r2SCAN+rVV10 gives a neutral N atom on C's site in clean diamond(001)-(2×1) surface (lateral cell area of 1.01 nm²) (remark: this method missed its lab check; a carrier lies partly on the slab's underside; a structure isn't fully relaxed; includes a rearrangement of the surface; its electronic state is in doubt; the reference's carrier lies at the surface, so it depends on that one's depth) an E(layer 3, under a dimer row) − E(layer 9) of -2.24 eV.